Task: estimate the DFT-r2SCAN result for a neutral Sn vacancy in a sheet of SnO (36-atom cell, O-rich) (remark: doubtful: it includes the strain energy of another functional's geometry).
Answer: formation energy 0.62 eV

Task: estimate the DFT-r2SCAN result for a neutral missing O atom (v<sub>O</sub>) in rutile chromium dioxide (Cr-rich case, periodic cell with 24 atoms).
Answer: formation energy -0.59 eV

Q: What does DFT-PBE give for a neutral Fe interstitial (Fe<sub>i</sub>) in Ga<sub>4</sub>FeAgSe<sub>8</sub> (C2, no. 5) (28-atom cell, chemical potentials of the pure elements)?
A: The formation energy is 0.07 eV.

Q: What does PET-MAD-S 1.6+D3(BJ) (machine-learned potential) give for a neutral lattice vacancy (v<sub>Se</sub>) in selenium (P3<sub>1</sub>21, no. 152) (27-atom cell, chemical potentials of the pure elements) (remark: doubtful: it relaxed to a cell whose proportions differ from the given one's by over 8%)?
A: The formation energy is 1.19 eV.

Task: estimate the DFT-PBE result for a neutral Sb interstitial (Sb<sub>i</sub>) in Al<sub>5</sub>As<sub>4</sub>Sb (I-4m2, no. 119) (30-atom cell, chemical potentials of the pure elements) (remark: doubtful: it includes the strain energy of another functional's geometry).
Answer: formation energy 4.37 eV

Task: estimate the LAK result for a neutral P vacancy (next to 1 Ga and 3 In) in CuPt-ordered InGaP2 (R3m) (28-atom cell, from the pure elements) (remark: doubtful: it includes the strain energy of another functional's geometry).
Answer: formation energy 2.50 eV

Task: estimate the DFT (LDA) result for neutral antisite Si on the Ge sublattice (Si<sub>Ge</sub>) in SiGeO<sub>4</sub> (Cmmm, no. 65) (24-atom cell, chemical potentials of the pure elements) (remark: doubtful: it includes the strain energy of another functional's geometry).
Answer: formation energy -2.73 eV

Task: estimate the DFT-PBE result for a neutral interstitial Li atom (Li<sub>i</sub>) in CuAu-ordered GaInSb<sub>2</sub> (32-atom cell, chemical potentials of the pure elements) (remark: doubtful: it includes the strain energy of another functional's geometry).
Answer: formation energy -0.29 eV